Crystal	Symmetry	Case	Functional	Remark	CBM effective mass [m_0]
Bi6Se4S2Te3	P-1, triclinic	-	rev-vdW-DF2	-	0.13
sulfur dioxide (SO2)	Aea2, orthorhombic	-	DFT (r2SCAN)	-	2.98
GaRbTe2	Ama2, orthorhombic	-	DFT (PBEsol)	-	0.68
C2H4P4	Cc, monoclinic	-	rVV10	-	0.88
CaTiAs2O8	C2/m	-	DFT (PBEsol)	doubtful	1.16
tetragonal strontium hafnate	I4/mcm, tetragonal	external pressure of 3 GPa	DFT (PBEsol)	-	0.63
carbon tetrabromide (CBr4)	I-42m, tetragonal	external pressure of 1 GPa	rVV10	-	0.99
AlRbSe2O8	P-3m1, trigonal	external pressure of 4 GPa	mBJ	-	0.60
Al2Ga3As2Sb3	I-4m2, tetragonal	-	DFT (PBEsol)	doubtful: the gap is so narrow that the bands may be inverted	0.03
C9H9ClN2O2	P-1, triclinic	(001) biaxial strain, ε = +2.4%	r2SCAN+D3(BJ)-ATM	-	2.70
Sr2TeSe2	I4/mmm	at 2 GPa	vdW-DF-cx	-	0.27
manganese(II) fluoride (MnF2)	P4/nbm, tetragonal	-	DFT (LDA)	-	0.49
PbRb2Cl4	C2/m, monoclinic	-	mTASK	doubtful	1.01
C7H16F3NO3S	P-1, triclinic	external pressure of 2 GPa	r2SCAN+rVV10	-	1.10
W2S3Te	-	nanosheet	r2SCAN+rVV10	-	0.44
C4H5BrAtN3	P-1, triclinic	-	r2SCAN+D3(BJ)	doubtful	4.80